With r²SCAN-D4//ωB97X-D3(BJ), we obtain for the gas-phase dissociative electron attachment e⁻ + GeH2Me2 → GeH2Me⁻ + CH3 (remark: not checked against measurements) a thermochemical threshold energy at 0 K of 1.76 eV. Calculations on the gas-phase dissociative electron attachment e⁻ + ZrCpF → ZrF⁻ + Cp with PBE0-D3(BJ)//ωB97X-D3(BJ) (remark: not checked against measurements) yield a thermochemical threshold energy at 0 K of 3.87 eV. With CCSD(T)//ωB97X-D3(BJ), we obtain for the gas-phase dissociative ionization e⁻ + AlH2(SH) → AlH2⁺ + SH + 2 e⁻ (remark: not checked against measurements) a thermochemical threshold energy at 0 K of 11.22 eV. Calculations on H⁻ formation from gaseous HfH3 by electron-induced ion-pair dissociation, leaving HfH2⁺ with PBE0-D3(BJ)//ωB97X-D3(BJ) (remark: not checked against measurements) yield a thermochemical threshold energy at 0 K of 9.55 eV. Calculations on the dissociative attachment process e + MoI5 → I + MoI4⁻ in the gas phase with B2GP-PLYP-D3(BJ)//ωB97X-D3(BJ) (remark: not checked against measurements) yield a thermochemical threshold energy at 0 K of -1.55 eV. With r²SCAN-D4//ωB97X-D3(BJ), we obtain for the gas-phase ion-pair formation e⁻ + Zr(NH2)2(NMe2) → Zr(NH2)2⁺ + NMe2⁻ + e⁻ (remark: not checked against measurements) a thermochemical threshold energy at 0 K of 9.40 eV. Calculations on the gas-phase dissociative ionization e⁻ + NEt → H2CN + CH3⁺ + 2 e⁻ (parent molecule: ethylnitrene) with B2GP-PLYP-D3(BJ)//ωB97X-D3(BJ) (remark: not checked against measurements) yield a thermochemical threshold energy at 0 K of 10.69 eV. Calculations on the gas-phase dissociative ionization e⁻ + Ta(NEt2)2 → Ta(NEt2) + NEt2⁺ (rearranged) + 2 e⁻ with B2GP-PLYP-D3(BJ)//ωB97X-D3(BJ) (remark: not checked against measurements; spin-contaminated) yield a thermochemical threshold energy at 0 K of 9.22 eV. Calculations on the gas-phase ion-pair formation e⁻ + n-C4H10 → C2H5⁺ + C2H5⁻ + e⁻ (parent molecule: butane) with ωB97M-V//ωB97X-D3(BJ) (remark: not checked against measurements) yield a thermochemical threshold energy at 0 K of 11.93 eV. With PBE0-D3(BJ)//ωB97X-D3(BJ), we obtain for dissociative electron ionisation of an isolated SbCl3(OH2) molecule giving neutral SbCl2(OH2), Cl⁺ and 2 outgoing electrons (remark: not checked against measurements) a thermochemical threshold energy at 0 K of 16.40 eV. With B2GP-PLYP-D3(BJ)//ωB97X-D3(BJ), we obtain for the gas-phase dissociative ionization e⁻ + Ta(SiMe3)Cl4 → Ta(SiMe3)Cl3 + Cl⁺ + 2 e⁻ (remark: not checked against measurements) a thermochemical threshold energy at 0 K of 16.90 eV. With B2GP-PLYP-D3(BJ)//ωB97X-D3(BJ), we obtain for the gas-phase dissociative electron attachment e⁻ + TeH(NEtMe) → Te(NEtMe)⁻ + H (remark: not checked against measurements) a thermochemical threshold energy at 0 K of 0.83 eV. Calculations on dissociative electron ionisation of an isolated MoO2F molecule giving neutral MoO2, F⁺ and 2 outgoing electrons with ωB97M-V//ωB97X-D3(BJ) (remark: not checked against measurements) yield a thermochemical threshold energy at 0 K of 23.28 eV. Calculations on the dissociative attachment process e + HO2 → O + OH⁻ in the gas phase (parent molecule: hydroperoxyl radical) with r²SCAN-D4//ωB97X-D3(BJ) (remark: not checked against measurements) yield a thermochemical threshold energy at 0 K of 1.34 eV. With CCSD(T)//ωB97X-D3(BJ), we obtain for the gas-phase dissociative ionization e⁻ + SO2F → SOF + O⁺ + 2 e⁻ (remark: not checked against measurements) a thermochemical threshold energy at 0 K of 17.12 eV. With B2GP-PLYP-D3(BJ)//ωB97X-D3(BJ), we obtain for the dissociative (e,2e) ionization of gas-phase LaCl3(PH3) to PH3⁺ and neutral LaCl3 (remark: not checked against measurements) a thermochemical threshold energy at 0 K of 10.49 eV.